| Formula | Space group | Case | Method | Remark | Result |
|---|---|---|---|---|---|
| clean CoSi₂(111) surface with Si–Co–Si trilayer termination | - | Br atom (bonded to Si and Co of the surface) of reacted TiBr4 (split into Br3Ti (on Co and Si) and Br (on Co and Si)), adsorption density 0.91 nm⁻² | RPBE ΔSCF on r2SCAN+rVV10 geometries | not checked against measurements; other products may be lower | BE(Br 3d5/2) + Φ(adsorbate-free surface) − BE(Br 3d5/2, Br bonded to Ti in TiBr₄ gas) -1.69 eV |
| free monolayer of h-BN | - | one impact of a neutral 25 eV Cl atom, incident along the normal, on a line that passes 0.71 Å from B at the top and 0.73 Å from N at the top, slab at 0 K, depths below the host's highest atom, negative above it | r2SCAN molecular dynamics | one trajectory, not a mean | projectile depth d(t = 0.8 fs) -3.41 Å; projectile depth d(t = 6.1 fs) -2.78 Å; projectile depth d(t = 11.5 fs) -2.15 Å; projectile depth d(t = 16.9 fs) -1.54 Å; projectile depth d(t = 22 fs) -1.08 Å; projectile depth d(t = 25.2 fs) -0.90 Å |
| the reaction Ir(CH2CHCHCH2)(Cp)* + O* → Ir(cyclo[CCHCHCHCH])(CH2CHCHCH2)* + OH* on Ir(211) | - | - | harmonic transition-state theory on optB88-vdW//rev-vdW-DF2 | the same calculation in rev-vdW-DF2 missed its lab check on barriers; an adsorbate's ring lies on the surface, and has nearly left its metal; the barrier may be far too high, as the path may not begin at the reactant's lowest pose | 300 °C reverse rate constant per site at unit coverages, log10(k/s⁻¹) -11.2 |
| shorted metal-ferroelectric-metal structure of Pca2_1 Hf₀.₅Zr₀.₅O₂(001) with Mo(110) as top and bottom electrodes | - | 8 cation planes thick, ordered alloy, bcc Mo strained to fit the film, abrupt single-domain model, polarization counted from cubic fluorite, with Ta in place of the metal of the electrode's first plane at its top interface, at the top electrode | r2SCAN+rVV10 | this method missed its lab check; includes any change in the interface's bonding | Δφ_Bn on switching P from pointing toward the electrode to pointing away from it 0.09 eV; λ_eff 0.007 Å |
| one adsorbed Os atom at a B-type step (triangular, {111}-like step face) on Os(0001) | - | - | transition-state theory on r2SCAN+rVV10 | this method missed its lab check on barriers | hop-over (roll-over) step-descent rate per path at 25 °C 2600 s⁻¹; hop-over (roll-over) step-descent rate per path at 100 °C 180000 s⁻¹; hop-over (roll-over) step-descent rate per path at 250 °C 2.3e+07 s⁻¹; hop-over (roll-over) step-descent rate per path at 400 °C 3.4e+08 s⁻¹ |
| elementary step NH₃(ads) + F(ads) → NH₂(ads) + HF(ads) on the Al-terminated (10-11) surface of Ni₂Al₃ | - | - | harmonic transition-state theory on rev-vdW-DF2 | this method missed its lab check on barriers; a lower minimum lies just before the saddle | base-10 logarithm of the per-site forward rate constant in s⁻¹ at 200 °C and unit coverages -3.1; base-10 logarithm of the per-site forward rate constant in s⁻¹ at 300 °C and unit coverages -0.4; base-10 logarithm of the per-site forward rate constant in s⁻¹ at 400 °C and unit coverages 1.4 |
| 2-atom Zn nanocluster on a single-layer 1T-HfS₂ nanosheet | - | lowest-energy geometry found, no chemical reaction with the support | HSE06+D3(BJ)//r2SCAN+rVV10 | the same calculation in r2SCAN+rVV10 missed its lab check | E_b = [n E_adatom/slab − E_cluster/slab − (n − 1) E_slab]/n -0.04 eV; detachment energy of one atom to an isolated adatom -0.08 eV; energy released per atom on forming the adsorbed cluster from free gas-phase atoms (positive if exothermic) 0.33 eV |
| non-crystalline Ga-Zn oxide of metal composition Ga:Zn = 1:1 | - | O atom (neighbours Ga at 1.82 Å (which has 4 O), Zn at 1.89 Å (3 O), Ga at 1.89 Å (4 O); 2.89 Å from the defect) at an O vacancy (charge +2; the missing O was bonded to 2 Ga and 2 Zn; nearest metals Ga at 1.9 Å, Zn at 2.2 Å, Zn at 2.3 Å, Ga at 3.3 Å and Zn at 3.6 Å) | LAK on r2SCAN geometries | such values missed their lab check; a learned potential made the glass; includes a lasting rearrangement of the glass | ¹⁷O quadrupole coupling constant (C_Q) 5.59 MHz; electric field gradient asymmetry parameter 0.77 |
| β-Ga₂O₃ | - | technetium replacing gallium, +3 charge state, spin-1/2, at the Ga site with 4 O neighbors at an average distance of 1.84 Å, near-Cs symmetry | HSE06 | - | total spin-up minus spin-down population of the Ga atoms 0.03 electrons; total spin-up minus spin-down population of the O atoms 0.28 electrons; total spin-up minus spin-down population of the Tc atoms 0.69 electrons |
| sphalerite-type CdTe | - | bromine replacing tellurium | r2SCAN+rVV10 with HSE06 band edges | this method missed its lab check | maximum stable charge state 1 e; lowest thermodynamically stable charge state 0.00 e |
| (10-10) face of β-Si₃N₄ (4.5 NH₂ + 4.5 NH per nm²) after adsorption of 6.0 HCl per nm² | - | in-plane supercell area: 1.32 nm2 | r2SCAN+rVV10 | - | mean Bader charge (added Cl held by hydrogen bonds alone) -0.79 e |
| amorphous In-Zn oxide (In:Zn = 1:1) | - | O atom (bonded to 4 In; 3.68 Å from the defect) at an O vacancy holding two H (charge +2; as one H on metal and a hydroxyl; the missing O was bonded to 3 In; nearest metals In at 1.9 Å, In at 2.3 Å, In at 2.7 Å, Zn at 3.3 Å and Zn at 3.4 Å) | r2SCAN | such values missed their lab check; a learned potential made the glass; includes a lasting rearrangement of the glass; the sign means little, as η is near 1 | ¹⁷O quadrupole coupling constant (C_Q) -0.84 MHz; electric field gradient asymmetry parameter 0.99 |
| tetragonal SrTiO3 | I4/mcm | Pd on Ti's site, charge -2, spin 1, about Ci symmetry, nucleus: Ti with 6 O at 1.80 to 2.02 Å, 3.9 Å from the atom with the most spin, mean of 4 alike | r2SCAN on HSE06 geometries | some of the distortion may be the host's own | atomic spin population (Voronoi partitioning) 0.028 electrons |
| clean AlN(11-20) | - | reaction GaCl3(g) → GaCl2* + Cl* (dissociative adsorption; GaCl2 goes to the Al atom and Cl to the N atom) at two bonded surface atoms (bare Al and bare N), 1.07 nm² cell | r2SCAN+rVV10 | - | ΔZPE (adsorbed reactants → transition state) -0.07 eV; zero-point vibrational energy (ZPVE) correction to the transition state energy with respect to the isolated reactants -0.03 eV; vibrational zero-point contribution to the adsorption energy ΔE_ads in the pre-reaction complex 0.04 eV |
| Ge(100)-(2×1), with one H on each dimer atom | - | those unreacted Ge-H bonds that were held in place (5 per cell) around the step Ge-H* + MoO2Cl2 → Ge-MoO2Cl* + HCl, 1.3 nm² cell | finite-field PBEsol | not checked against measurements; each bond is taken as a local mode | sum of the infrared intensities of their stretching vibrations before the step, for light polarized along the surface normal 127 km/mol |
| antipolar Pbca-ZrO₂ with 6.25% of the host cations replaced by scandium and 3.12% by tungsten | - | fully relaxed Zr₂₉Sc₂WO₆₄ supercell, one special quasi-random structure | HSE06 on r2SCAN+rVV10 geometries | not checked against measurements | highest occupied state relative to that of the ferroelectric Pca2_1 phase (anion alignment) -0.13 eV; conduction-band-minimum shift from the polar Pca21 phase's value, anion-aligned -0.10 eV |
| TaC | Fm-3m, no. 225 | vacancy-mediated yttrium diffusion, substitutional on the Ta site, paired with V_Ta | r2SCAN | - | QTAIM (Bader) net atomic charge of Y at the saddle point 1.76 e; m_Y at the TS 0 μB; saddle-point relaxation volume 13.4 Å³; nearest yttrium-carbon distance at the transition state 2.29 Å |
| Mn diffusion along the coincidence interface of Cu(111) with Al-terminated α-Al2O3(0001) | - | matched at 13:4 surface cells, rotated by 13.9°, Al2O3 strained by -4.2% and -4.2% | r2SCAN | this method missed its lab check; an idealized interface; the cell's two interfaces act on each other across the thin layer | energy barrier for migration along [-101] of the pair formed by Mn on a Cu site and a Cu vacancy 1.60 eV; energy barrier for migration along [1-21] of the pair formed by Mn on a Cu site and a Cu vacancy 1.60 eV; manganese interstitial or interstitialcy migration barrier in the [-101] direction 1.23 eV; manganese interstitial or interstitialcy migration barrier in the [1-21] direction 1.23 eV |
| α-cristobalite SiO2(101) with 4.9 single silanols per nm² | - | band of the bend of OH bonded to Si (mixed with the Si-O stretch of OH bonded to Si; motion of the slab's own bonds; the lower in wavenumber of 2 such; 4 modes per cell) at the reacting site after the step O-H* + MoOCl4 → O-MoOCl3* + HCl, 1.6 nm² cell | rev-vdW-DF2 | such values missed their lab check in r2SCAN+rVV10; the product may have lower forms | harmonic band position averaged over modes with intensities as weights 872 cm⁻¹ |
| inward diffusion of H at the Cu(100) surface | - | the most weakly bound atom of an adsorbed layer of 10.2 H atoms/nm² (6 per cell), with the others left on the surface, from its most stable site on the surface to that up to 2.15 Å deep | BEEF-vdW on rescaled rev-vdW-DF2 geometries | not checked against measurements; metastable, as a structure with another adatom moved lies lower; a lower minimum on the outer side makes the barrier from there higher; the saddle leads to a state with another adatom moved | overall barrier height excluding zero-point energy 0.20 eV |
| the reaction SiHCl3* → SiCl3* + H* on Ni/Si-terminated NiSi(111) precovered with 1.9 dmap per nm² | - | 1.54 nm² cell, dmap: 1-dimethylamino-2-propoxide | r2SCAN+rVV10//rev-vdW-DF2 | the same calculation in rev-vdW-DF2 missed its lab check on clean surfaces' barriers; the layer has a lower arrangement that the search missed; the barrier may be too low, as DFT didn't follow the whole path | forward activation barrier from the adsorbed reactant 0.45 eV; energy of the activated complex relative to the reactant in the gas phase 0.04 eV |
| wurtzite ZnO | P63mc | Cu on Zn's site next to Na on Zn's site, charge 0, spin 1, about Cs symmetry, nucleus: O with 1 Cu at 1.84 Å, 2 Zn at 1.97 Å and 1 Na at 2.25 Å, 1.84 Å from the atom with the most spin | HSE06 | the sign means little, as η is near 1 | electric quadrupole interaction constant eQV_zz/h of O-17 -5.14 MHz; asymmetry parameter η 0.94 |
| cubic Y₂O₃ | - | Cᵢ diffusion, path: the lowest for long-range travel along one line, charge -2 | DD-r2SCAN | a rival form or path lies close; not checked against measurements | activation volume for migration (positive when the barrier increases with pressure) -1.7 Å³; dE_m/dε for in-plane biaxial strain, (001) plane (ε > 0 in tension, min. over orientations) 1 meV/%; rate of change of the diffusion barrier with equibiaxial tensile strain in the (001) plane, highest value over orientations 40 meV/%; lower limit over orientations of the slope of hopping barrier versus tensile strain, uniaxial loading along [110] -110 meV/%; highest change in migration barrier per unit tensile strain over all orientations, uniaxial stress along [110] 111 meV/% |
| a C dangling bond (backed by three Si) near the interface of Al2O3 on 4H-SiC(0001) | - | 0.9 Å into the 4H-SiC from interface 2, the C face, (000-1), of 4H-SiC against Al2O3, total charge 0, reaction: C-H + H′2 → C-H′ + HH′ | HISS | one path at one site in one model; more than one step, with one saddle converged; the same calculation in HSE06 missed its lab check | relative energy of the transition structure (zero: neutral passivated defect alone + gaseous H₂) 2.18 eV |
| OsSi | Pm-3m | free-standing 0.81 nm diameter [100] nanowire, 12 atoms per repeat, as Os6Si6, 300 K, current along the wire | PBEsol on rescaled r2SCAN geometries | not checked against measurements; functionals differ widely on its moments; its moments gain little, and may vanish with more k-points | ballistic conductance G_b 6.42 G₀; specific ballistic conductance G_b/A 0.960 ×10¹⁵ S/m²; (G_bal/A)/(G_bal/A)_bulk 2.16; ratio of electrical conductivity to that of the bulk for a common constant relaxation time 0.595 |
| gas-phase dissociative ionization e⁻ + Te(NEt2)(OH) → Te(NEt2) + OH⁺ + 2 e⁻ | - | - | PBE0-D3(BJ)//ωB97X-D3(BJ) | not checked against measurements | thermochemical onset at 0 K 15.57 eV |
| an adlayer of CH3 on Rh(100) | - | 1.16 nm² cell | RPBE//rev-vdW-DF2 | - | ΔE_ads per adsorbate (mean, 0.9 nm^-2, negative = exothermic) -1.59 eV; ΔE_ads per adsorbate (mean, 3.4 nm^-2, negative = exothermic) -1.56 eV; ΔE_ads per adsorbate (mean, 5.2 nm^-2, negative = exothermic) -1.52 eV; ΔE_ads per adsorbate (mean, 6.9 nm^-2, negative = exothermic) -1.57 eV; ΔE_ads per adsorbate (mean, 8.6 nm^-2, negative = exothermic) -1.37 eV; ΔE_ads per adsorbate (mean, 10.3 nm^-2, negative = exothermic) -1.14 eV |
| the reaction Ni(CH2CHCH2)(Cp)* → Ni(CH2CCH2)(Cp)* + H* on Ni-terminated δ-Ni2Si(100) (axes b < a < c) precovered with 4.8 I per nm² | - | 1.05 nm² cell | rev-vdW-DF2 | this method missed its lab check on clean surfaces' barriers; the barrier may be too high, as the path starts above the reactants' lowest state; the layer rearranges into a higher form than its reference, and a lower one may exist; a lower path may have been missed; any barrier to entering the layer is left out | energy of the activated complex relative to the reactant in the gas phase 0.29 eV |
| elementary step CH₂C(CH)NH₂* → CH₂C(CH)NH* + H* on the Al/Cu-terminated θ-CuAl₂(101) surface | - | - | r2SCAN+rVV10//rev-vdW-DF2 | not checked against measurements; the surface itself rearranges; a pose that displaces a surface atom is lower | ΔE of reaction with adsorbates at infinite separation -0.18 eV |
| one Ca atom on a substrate-free GaS single layer with an isolated S vacancy in the uppermost S plane | - | adatom arriving from the upper side, at its relaxed position, 63-atom periodic layer | HSE06+rVV10 on r2SCAN+rVV10 geometries | - | HOMO level, with the atom-side vacuum level as zero -4.71 eV; lowest unoccupied eigenvalue aligned to the electrostatic vacuum potential on the atom's side -2.92 eV |
| a single W adatom on Pt(111) with a quarter monolayer of C | - | - | PBEsol | not checked against measurements; the added element's arrangement is assumed | lowest hopping diffusion barrier 1.594 eV |
| Ni/Ag(110) (single adatom) | - | - | r2SCAN+rVV10 | this method missed its lab check on metal adatoms; one such structure, met by chance | adsorption energy from the free atom, once it has entered or rearranged the surface -3.423 eV |